DFT results

Compound & Space group & System & experiment & Theory & Computed electronic band gap [eV] \\
\hline
SnGeO4 & P21/c & - & - & PBEsol & 1.06 \\
rock-salt PbS & - & (001)-oriented surface, film thickness 11.7 Å & bulk PbS (Fm-3m): band gap = 0.41 eV (direct) & LDA & 1.04 \\
Zn5S2Se2Te & Imm2 & (010)-oriented surface, film thickness 4.0 Å & - & PBEsol & 1.88 \\
K2Na2AsCl & Pmn21 & - & - & LDA (VWN) & 0.00 \\
Al2Si2O7 & C2/c & - & - & PBEsol & 5.10 \\
AsSbI6 & R3 & two-dimensional (2D) nanosheet, number of layers: 2 & - & HSE06@PBE & 2.61 \\
InAlO3 & R3c & (11-20)-oriented surface, film thickness 7.7 Å & - & optB88-vdW & 1.82 \\
InGaAl4N6 & Pm & - & - & PBE+D3 & 2.03 \\